Simulation summary

free-standing Hf0.5Zr0.5O2 slab (parent phase: polar orthorhombic Pca21, orientation: (100), cation layers: 6), polarization along c, alternating Hf/Zr cation planes, 1×2 cell, bare surfaces by one-shot HSE06 on r2SCAN+rVV10 orbitals and geometries (remark: not checked against measurements; the k-mesh can miss a band edge) → bulk-referenced electron affinity (positive polarization face) 2.83 eV, electron affinity χ of the negatively poled surface, referenced to the bulk conduction band minimum 3.03 eV
free-standing HfO2 slab (parent phase: non-polar orthorhombic Pbcn, orientation: (011), cation layers: 5), Miller indices referred to a 4.9 × 5.7 × 5.2 Å cell, clean surface by one-shot HSE06 on r2SCAN+rVV10 orbitals and geometries (remark: not checked against measurements; it may have no barrier to the lower form; only metastable; the k-mesh can miss a band edge) → EA (bulk band edge, mean of both faces) 1.02 eV
free-standing ZrO2 slab (parent phase: polar orthorhombic Pca21, orientation: (011), cation layers: 8), biaxially strained by +3%, positive and negative faces capped with OH⁻ and H⁺ respectively, 1 of each per 40 Å² cell, polar axis [001] by one-shot HSE06 on r2SCAN+rVV10 orbitals and geometries (remark: not checked against measurements; sensitive to the arrangement of H; the k-mesh can miss a band edge) → bulk-referenced electron affinity (positive polarization face) 2.56 eV, electron affinity χ of the negatively poled surface, referenced to the bulk conduction band minimum 0.88 eV